Simulation summary

* formation of Pt(CH$_{3}$)* and CH$_{4}$* from Pt(CH$_{3}$)$_{2}$* and H* on the Si-terminated (011) facet of PtSi (unit cell with b < a < c): rev-vdW-DF2 (remark: a much lower path may exist) Pt-C bond length in the transition state (breaking bond) 2.21 Å, C–H distance in the transition state, forming bond 1.66 Å, ν$_{imag}$ of the transition state (magnitude, slab frozen) 735 1/cm, q$_{Bader}$(ads) at the TS -0.31 e, ZPE(TS) − ZPE(reactant state) -0.02 eV